Calculated properties

Crystal & Symmetry & Method & Remark & Energy of mixing from SnGeO4 and SnSiO4 in the Cmmm structure [meV/atom] \\
\hline
Sn2SiGeO8 & Immm & DFT-PBEsol & doubtful: it includes the strain energy of another functional's geometry & 2.763 \\